First-principles data

Q: What does r2SCAN+rVV10 give for a bilayer heterojunction with a MoS$_2$ top layer and a polar CuBiP$_2$S$_6$ bottom layer (2×2 on 1×1 cells, the polar layer strained to fit, the polar layer's dipole towards MoS2, which lies on its side with the Cu) (remark: not checked against measurements)?
A: The E$_{VBM}$(MoS$_2$) − E$_{vac}$(below the polar layer) is -6.249 eV and the conduction band edge E$_c$ of MoS$_2$ with respect to the vacuum level beneath the polar layer is -4.599 eV.